First-principles data

compound & symmetry & system & functional & remark & result & measured \\
\hline
cubic Ca$_2$Ta$_2$O$_7$ & #227 & - & GGA-PBEsol & - & m$_h$* (harmonic average over directions) 1.545 m₀ & - \\
cubic SnTiO$_3$ & #221 & in the PbTiO$_3$ lattice & WC & - & m$_h$* (harmonic average over directions) 0.343 m₀ & - \\
cassiterite (SnO$_2$) & - & -3% [001] uniaxial strain & GGA-PBE & - & m$_h$* (harmonic average over directions) 1.452 m₀; strain energy 11.16 meV/atom; axial stress under uniaxial loading (tensile positive) -9.484 GPa & - \\
tetragonal Pb$_3$ZrTi$_2$O$_9$ & #99 & under uniaxial strain of +3% in the [110] direction, other dimensions fixed & GGA-PBE & - & m$_h$* (harmonic average over directions) 0.680 m₀; strain energy 7.777 meV/atom; axial stress under uniaxial loading (tensile positive) 5.747 GPa & - \\
monoclinic Sr$_2$HfSnO$_6$ & #12 & P = 3 GPa & GGA-PBE & doubtful & m$_h$* (harmonic average over directions) 2.117 m₀ & - \\
cubic Rb$_2$KAsF$_6$ & #225 & +1.5% [001]/[110] shear strain & r2SCAN meta-GGA & doubtful & m$_h$* (harmonic average over directions) 2.049 m₀ & - \\
monoclinic YNbO$_4$ & #4 & - & GGA-PBE & - & m$_h$* (harmonic average over directions) 1.973 m₀ & - \\
cubic Tl$_6$NbAsSe$_8$ & #215 & -3% (001) biaxial strain, out-of-plane dimension fixed & GGA-PBE & - & m$_h$* (harmonic average over directions) 0.798 m₀; strain energy 8.843 meV/atom; average in-plane stress (tensile positive) -1.496 GPa & - \\
trigonal Cd$_3$PbS$_3$Se & #156 & - & DFT-LDA & - & m$_h$* (harmonic average over directions) 0.395 m₀ & - \\
monoclinic ZrSnCl$_8$ & #3 & - & GLLB-SC & doubtful & m$_h$* (harmonic average over directions) 2.304 m₀ & - \\
orthorhombic Zr$_3$HfO$_8$ & #38 & - & GGA-PBEsol & doubtful & m$_h$* (harmonic average over directions) 1.616 m₀ & - \\
orthorhombic Pb$_2$ZrTiO$_6$ & #25 & - & GGA-PBE & doubtful & m$_h$* (harmonic average over directions) 0.542 m₀ & - \\
TiBr2 & - & sheet, -1.2% uniaxial strain along a shortest lattice vector & DFT-LDA & - & m$_h$* (harmonic average over directions) 1.717 m₀ & - \\
InGaAl2N4 & Cm & -1% biaxial strain in the (001) plane & GGA-PBE & - & m$_h$* (harmonic average over directions) 0.528 m₀; strain energy 2.390 meV/atom; average in-plane stress (tensile positive) -3.141 GPa & - \\
trigonal CdZnSeTe & #156 & +2.25% (11-20) biaxial strain, out-of-plane dimension fixed & GGA-PBE & - & m$_h$* (harmonic average over directions) 0.154 m₀; strain energy 8.738 meV/atom; average in-plane stress (tensile positive) 2.117 GPa & - \\
monoclinic YScTa$_2$O$_8$ & #3 & - & GGA-PBEsol & doubtful & m$_h$* (harmonic average over directions) 2.815 m₀ & - \\
rutile TiO$_2$ & - & +5.4% [110]/[001] shear strain & GFN1-xTB (tight binding) & - & m$_h$* (harmonic average over directions) 0.860 m₀; strain energy 8.694 meV/atom; τ$_{shear}$ 5.596 GPa & unstrained TiO2 (anatase, I41/amd): hole mass 0.8 m_e \\
monoclinic Zr$_3$Ge$_3$N$_8$ & #5 & (100)-plane biaxial strain: +0.5% & DFT-LDA & - & m$_h$* (harmonic average over directions) 1.005 m₀ & - \\
alpha-LiGaO$_2$ & - & +1.2% [11-20] uniaxial strain & GGA-PBEsol & doubtful & m$_h$* (harmonic average over directions) 1.556 m₀ & - \\
tetragonal Sn$_2$ZrTiO$_6$ & #123 & - & LDA+U & - & m$_h$* (harmonic average over directions) 0.348 m₀ & - \\
Al$_2$LuYO$_6$ & P$\bar{3}$m1 & - & GGA-PBEsol & - & m$_h$* (harmonic average over directions) 1.270 m₀ & - \\
monoclinic SnSiO$_4$ & #5 & (010)-plane biaxial strain: -2.4% & GGA-PBE & doubtful & m$_h$* (harmonic average over directions) 2.497 m₀ & - \\
hexagonal AgNaBeF$_4$ & #173 & - & r2SCAN meta-GGA & doubtful & m$_h$* (harmonic average over directions) 7.820 m₀ & - \\
Zn₂AsBr & P2 & - & PBE+D3(BJ) & - & m$_h$* (harmonic average over directions) 0.271 m₀ & - \\